Computed values

Task: estimate the LDA result for Hg₄CdSe₃S₂ (space group P1, no. 1) (remark: doubtful: it includes the strain energy of another functional's geometry).
Answer: CdHg₄Se₅–CdHg₄S₅ mixing energy (I4̄ endmembers as reference) 3.228 meV atom⁻¹